Computed values

PbInMoF$_6$ (P$\bar{3}$1c) by r²SCAN + spin-orbit coupling → orbital moments (spins along c, Mo) -0.084 μB, orbital moments (spins along [1 −1 0], Mo) -0.075 μB
MnCrSe$_4$ (P2/m) by r²SCAN + spin-orbit coupling → orbital moments (spins along b, Mn) 0.030 μB, orbital moments (spins along b, Cr) -0.011 μB, orbital moments (spins along [−0.01 0 1], Mn) 0.026 μB, orbital moments (spins along [−0.01 0 1], Cr) -0.004 μB